We ran HSE06 hybrid DFT on Ga3PBi2 (#123) and found that its formation energy per atom is 0.20 eV per atom. When ZrAuGa (#187) is calculated with r2SCAN meta-GGA, the formation energy per atom is -0.69 eV per atom. When LaPdCuGa (#160) is calculated with PET-OMat-S (machine-learned potential), the formation energy per atom is -0.58 eV per atom. As measured, Sr2TiO4 (I4/mmm) has a formation enthalpy of -2287.8 kJ/mol (tetragonal, 298 K). We ran RPA@r2SCAN on Ruddlesden-Popper Sr2TiO4 (#139) (remark: doubtful: it includes the strain energy of another functional's geometry) and found that its formation energy per atom is -3.32 eV per atom.